Simulation summary

crystal & space group & case & theory & remark & result \\
\hline
MgO & - & B dopant on a Mg site (BMg), M$_{tot}$ = 1 μ_B at q = 0, M$_{tot}$ = 0 μ_B at q = -1 & DFT-r2SCAN & one vibration describes it poorly; from an extrapolated curve; such barriers missed their lab check, and real ones can be far lower & Marcus capture barrier (electron capture at charge 0) 0.41 eV; Marcus capture barrier (hole capture at charge -1) 1.28 eV \\
gaseous AsOF & - & name: fluorooxoarsenic & binary-encounter-Bethe (BEB) theory on G0W0 levels//ωB97X-D3(BJ) & not checked against measurements & electron-impact ionization rate coefficient (Maxwellian electrons, kT = 2 eV) 5.7e-17 m³/s; electron-impact ionization rate coefficient (Maxwellian electrons, kT = 3 eV) 6.4e-16 m³/s; electron-impact ionization rate coefficient (Maxwellian electrons, kT = 5 eV) 5.3e-15 m³/s; electron-impact ionization rate coefficient (Maxwellian electrons, kT = 10 eV) 3.3e-14 m³/s \\
amorphous ternary oxide containing indium and gallium in a mole ratio of 3 to 1 & - & O atom (bonded to 3 In and 1 Ga at 2.04 to 2.27 Å), defect-free quenched configuration #5 & r²SCAN with semicore states & such values missed their lab check; a learned potential made the glass; the sign means little, as η is near 1 & quadrupole coupling C_Q of ¹⁷O 2.10 MHz \\
pristine C54 TiSi$_{2}$(001) & - & N atom (bonded to 2 C and W, and to Ti of the surface) of intact adsorbed W(NtBu)2(NMe2)2, surface coverage 0.64 nm⁻² & RPBE ΔSCF on r²SCAN+rVV10 geometries & its lab check passed, but had no case like this; the thin slab distorts; the surface is metastable, as it has a lower form; partly dissociated, with a bond stretched by over 18%; a bond of the surface opens & core-level N 1s binding energy (from the Fermi level, calibrated to one measured line) 397.98 eV \\
cubic W & Pm$\bar{3}$n, #223 & Rh solute & DFT-r2SCAN & this method missed its lab check on differences between solutes & equilibrium activation energy of diffusion by vacancies, from its most stable site 6.85 eV \\
a single Ti adatom on Cu(110) under 1.5% of biaxial tension & - & - & transition-state theory on RPBE with r²SCAN+rVV10's prefactor & not checked against measurements; the adatom is metastable, as it's lower once it enters or rearranges the surface; only a scale, as the barrier is under 3 kT & rate per path of hopping in the easiest direction (400 °C) 1.3e+11 s⁻¹ \\
the reaction N2H4* → 2 NH2* on Ru(0001) precovered with 5.9 Cl per nm² & - & 1.02 nm² cell & r²SCAN+rVV10//rev-vdW-DF2 & the same calculation in rev-vdW-DF2 missed its lab check on clean surfaces' barriers & activation barrier from the adsorbed reactant 0.62 eV; reverse activation barrier from the separately adsorbed products 1.72 eV; energy of the transition state less that on the clean surface, both relative to the gas 0.10 eV \\
silver interstitial in amorphous ZrSiO$_{4}$ & - & E$_{F}$ = E$_{g}$/2 above the VBM & HSE06 on r²SCAN geometries & not checked against measurements; a learned potential made the glass & most stable charge state 1 e \\
the reaction cod* → cyclo[CCH2CH2CHCHCH2CH2CH]* + H* on Rh(100) & - & cod: 1,5-cyclooctadiene & rev-vdW-DF2 & - & C-H distance in the transition state (breaking bond) 1.48 Å; magnitude of the transition state's imaginary frequency (rigid slab) 794 cm-1; net Bader charge on the adsorbate in the transition state -0.33 e; zero-point correction to the forward barrier -0.18 eV \\
amorphous ternary oxide containing indium and zinc in a mole ratio of 1 to 3 & - & O atom (bonded to 2 In and 2 Zn; 2.65 Å from the defect) at an O vacancy (charge +2; the missing O was bonded to 3 In and 1 Zn; nearest metals In at 2.0 Å, Zn at 2.3 Å, In at 2.4 Å, In at 2.7 Å and In at 3.5 Å) & HSE06 on r²SCAN geometries & such values missed their lab check; a learned potential made the glass; includes a lasting rearrangement of the glass; the sign means little, as η is near 1 & quadrupole coupling C_Q of ¹⁷O 3.05 MHz \\
β-Si$_{3}$N$_{4}$ & - & complex formed by a Si-on-N antisite defect and a Mg dopant on a Si site (SiN–MgSi), charge -1, C1 symmetry, atom: the defect's Mg, with 4 N as neighbours & DFT-r2SCAN & the structure may be metastable in r2SCAN & on-site force constant (stiffest axis, with all other atoms held) 22.2 eV/Å²; on-site force constant (middle axis, with all other atoms held) 21.8 eV/Å²; on-site force constant (softest axis, with all other atoms held) 5.42 eV/Å² \\
Al(CH$_{3}$)$_{2}$Cl* → Al(CH$_{3}$)Cl* + CH$_{3}$* over RhAl(110) terminated by Al and Rh, CH$_{2}$CHCH$_{2}$ precoverage 3.0 nm⁻² & - & surface cell area 1.01 nm² & harmonic transition-state theory on RPBE//rev-vdW-DF2 & the barrier may be too high, as the path starts above the reactants' lowest state; may be too fast, as any rise to the separated fragments isn't counted & log10 of the forward rate constant in s⁻¹ (200 °C) 4.8; log10 of the forward rate constant in s⁻¹ (300 °C) 6.1; log10 of the forward rate constant in s⁻¹ (400 °C) 6.9; log10 of the reaction probability per collision from the gas (300 °C, if the layer doesn't block it) -13.4 \\